{"compound": "HgZn2SSe2", "space_group": "I-4m2", "method": "PBE", "average electron effective mass [m_0]": 0.05}
{"compound": "cubic In3Lu", "space_group": "Pm-3m", "method": "LDA", "electronic DOS in a window of about ±0.2 eV centered on the Fermi energy [states/eV per atom]": 0.421}